- Cs$_2$Mg$_3$SnP$_4$ (space group #8): r²SCAN mean atomic volume 28.1 Å3/atom
- LaCuS$_2$ (space group #14), neutral V$_{\mathrm{Cu}}$ defect: r²SCAN change in total cell magnetization due to one vacancy 0.00 μ_B
- Cd$_5$SeS$_4$ (space group #36): r²SCAN net spin moment 0.00 μ_B/atom
- La$_{35}$ScMo$_6$O$_{72}$ (space group #1): HSE computed energy gap 3.70 eV
- orthorhombic perovskite GdGaO$_3$: r²SCAN elongation of the equilibrium morphology 1.07, Wulff shape flatness 1, Wulff area fraction of the main facet family 57 %, surface energy weighted by Wulff facet area fractions 1.416 J/m2, formation energy of a 5 nm nanoparticle -2.811 eV atom⁻¹, sphericity of the equilibrium crystal shape 0.93
- Cu$_6$Al$_5$ (space group #35): r²SCAN mean atomic volume 13.2 Å3/atom
- InSiS$_3$ (space group #1): r²SCAN modulus of rigidity (G) 14 GPa, Young modulus 35 GPa
- GdRhIn (space group #189): r²SCAN computed energy gap 0.00 eV
- hexagonal ZrO: r²SCAN elongation of the equilibrium morphology 1, Wulff shape flatness 1.13, Wulff area fraction of the main facet family 57.7 %, surface energy weighted by Wulff facet area fractions 1.72 J/m2, formation energy of a 5 nm nanoparticle -2.727 eV atom⁻¹, sphericity of the equilibrium crystal shape 0.93
- SrCaI4 (space group P2/m): r²SCAN+rVV10 modulus of rigidity (G) 7 GPa, Young modulus 18 GPa
- Mg$_7$Fe(O$_2$)$_8$ (space group #148): r²SCAN ρ$_{calc}$ 3.52 g/cm^3, energy relative to competing phases 207 meV atom⁻¹, cohesive energy 4.31 eV atom⁻¹
- TaPd4Au4 (space group I4/mmm): r²SCAN modulus of rigidity (G) 53 GPa, Young modulus 144 GPa
- Zr$_2$RhAu$_3$ (space group #123), (1 1 0) surface: r²SCAN work function 4.23 eV
- HfTi$_3$O$_8$ (space group #2): r²SCAN+rVV10 bulk elastic modulus 182 GPa
- Y$_2$HfO$_5$ (space group #63): r²SCAN computed energy gap 4.74 eV
- BaCu$_2$Zn$_3$ (space group #191): r²SCAN+rVV10 enthalpy of formation -0.10 eV atom⁻¹
- Ag2CuSbSe4 (space group I-4): r²SCAN+rVV10 mean atomic volume 25.4 Å3/atom
- orthorhombic Lu$_2$Mo$_3$O$_{12}$, B$_{\mathrm{i}}$ defect: r²SCAN E$_b$ of one added B atom -1.02 eV, relaxation volume of one B interstitial 8.0 Å3, difference in total cell magnetic moment (with minus without one interstitial B atom) 1 μ_B
- MgFeSiO$_4$ olivine, double counting: following, kelvin: 600: PBEsol+DMFT at 600 K relative DMFT spectral weight of the magnetic ions at the poorer gap edge (taken as 0 for no gap or a gap set by a wide band) 0.00 %
- K$_3$Ta(O$_2$)$_4$ (space group #121): GGA-PBEsol computed smallest direct band-gap energy E$_g$,dir 3.44 eV
- Be$_8$HgCd$_7$Ge$_{16}$P$_{32}$ (space group #82): r²SCANh enthalpy of formation -0.21 eV atom⁻¹
- rock salt ScN: HSE computed energy gap 0.91 eV; vs expt.: band gap 0.9 eV
- Ca$_2$TiRuO$_6$ (space group #14): r²SCAN mean atomic volume 11.2 Å3/atom
- Sc$_3$O$_3$(AsO$_4$) (space group #160): HSE net spin moment 0.00 μ_B/atom
- CoP (space group Pnma): GGA-PBEsol ρ$_{calc}$ 6.75 g/cm^3, energy relative to competing phases -50 meV atom⁻¹, Fermi-level density of states 0.50 per eV per atom; vs expt.: density 6.24 g/cm³ (MnP type)
- ZnNiAl4O8 (space group R3m): r²SCAN mean atomic volume 9.4 Å3/atom
- NiMo$_2$S$_4$ (space group #164): r²SCAN+rVV10 mean atomic volume 15.7 Å3/atom
- wolframite-type MgMoO$_4$ (space group #13), Cu$_{\mathrm{i}}$ defect: the study of a defect (r²SCAN, against HSE06's band edges, with one trapped carrier's self-interaction removed) defect formation enthalpy at mid-gap E$_F$ under the growth conditions most favourable to the defect 0.45 eV, interstitial formation energy at mid-gap (elemental reference) 0.45 eV
- Sn$_5$W$_8$O$_{22}$ (space group #176): HSE net spin moment 0.00 μ_B/atom
- Pt$_2$MnSi (space group #62), (1 0 1) surface: r²SCAN γ$_{surf}$ 1.44 J/m2
- LiAg$_{23}$(PO$_4$)$_8$ (space group #82): r²SCANh enthalpy of formation -1.30 eV atom⁻¹
- Ta$_3$Cr$_3$N (space group #227), (1 1 1) surface, NSP calculation: GGA-PBEsol γ$_{surf}$ 3.00 J/m2